First-principles data

According to rev-vdW-DF2, CH2CH2I adsorbed on Ru(0001) precovered with 4.9 I per nm² (1.02 nm² cell) (remark: an adsorbed state may be short-lived) has a minimum bond length from adsorbed-species carbon to surface ruthenium of 2.23 Å, a minimum bond length from adsorbed-species iodine to surface ruthenium of 2.66 Å, a length of the longest C-H bond within the adsorbed species of 1.10 Å, a d_C–C of the adsorbed species of 1.47 Å and a d(C–I) in the adsorbate of 2.33 Å.

At the rev-vdW-DF2 level, CHCN adsorbed on Al/Ru-terminated RuAl(110) shows a minimum bond length from adsorbed-species carbon to surface ruthenium of 2.07 Å, a minimum bond length from adsorbed-species carbon to surface aluminum of 2.19 Å, a minimum bond length from adsorbed-species nitrogen to surface ruthenium of 1.98 Å, a minimum bond length from adsorbed-species nitrogen to surface aluminum of 2.13 Å, a d(C–H) in the adsorbate of 1.10 Å and a d_C–C of the adsorbed species of 1.43 Å.